Mo8Ni (space group I4/mmm) (on the lattice of V8Ni) was studied in DFT-r2SCAN, where its density of states N(E) averaged over approximately E_F ± 0.2 eV equals 0.868 states/eV per atom.

TaCo5Al4 (space group P4/mmm) (at 6 GPa) was studied in OFR2, where its density of states N(E) averaged over approximately E_F ± 0.2 eV equals 0.362 states/eV per atom.

Within DFT-HSE06, TiTaNiGa5 (space group P4/mmm) is found to have a density of states N(E) averaged over approximately E_F ± 0.2 eV of 0.373 states/eV per atom, a spin polarization around the Fermi energy of -22.50 % and a maximum atom-resolved spin moment of 1.050 Bohr magnetons.

Within DFT-r2SCAN, Al3NbW2Ag2 (space group Pmm2) (at 3 GPa) is found to have a density of states N(E) averaged over approximately E_F ± 0.2 eV of 0.431 states/eV per atom.